Computed values

Formula  Symmetry  Functional  Result
Fe6CN2  C2/m  DFT-r2SCAN  stiffness coefficient c46 1.6 GPa
C13H14Cl2CoN2  Imm2  DFT-HSE06  calculated VBM–CBM gap 3.57 eV
La2Ru3B5  C2  DFT-r2SCAN  optical reflectivity R at 450 nm 44 %; optical reflectivity R at 550 nm 46 %; optical reflectivity R at 633 nm 46 %; optical reflectivity R at 650 nm 47 %
Tl2CoCl4  P2_1/m  r2SCAN+U+rVV10  mean atoms-in-molecules (AIM) basin volume for Tl 30.6 Å³; mean atoms-in-molecules (AIM) basin volume for Co 12.2 Å³; mean atoms-in-molecules (AIM) basin volume for Cl 30.3 Å³
ScPt6Sn  P4/mmm  DFT-r2SCAN  average interband contribution to Im(ε) in the 800–2500 nm range 26
O3-NiO2  -  r2SCAN+U+rVV10  nickel 3d occupation number per atom 7.9; Ni 3d-band center vs. VBM (occupied states) -3.51 eV; oxygen 2p occupation number per atom 4.7; O 2p-band center vs. VBM (occupied states) -2.90 eV
Li2NiBr4  Cmmm  r2SCAN+U shifted to the HSE06 gap  refractive index along the a axis at 589 nm 1.92; refractive index along the b axis at 589 nm 1.95; n (E ∥ c, λ = 589 nm) 1.97
WMo3Fe8  P3m1  DFT-r2SCAN  N_5d(EF) of W in states/(eV·W atom) 0.74; N_4d(EF) of Mo in states/(eV·Mo atom) 0.82; N_3d(EF) of Fe in states/(eV·Fe atom) 0.54
RbPbScCl6  P-31c  r2SCAN+rVV10  Bader partial charge averaged over Rb sites 0.88 e; Bader partial charge averaged over Pb sites 1.35 e; Bader partial charge averaged over Sc sites 2.03 e; Bader partial charge averaged over Cl sites -0.71 e
Rh6Zn5Si  Immm  DFT-r2SCAN  bulk resistivity times mean free path along the axis where the product is largest 11.0 ×10⁻¹⁶ Ω m²
FrRb2PtO2  Pnnm  DFT-HSE06  calculated VBM–CBM gap 1.64 eV
KLiTiF6  P312  DFT-HSE06  calculated VBM–CBM gap 7.33 eV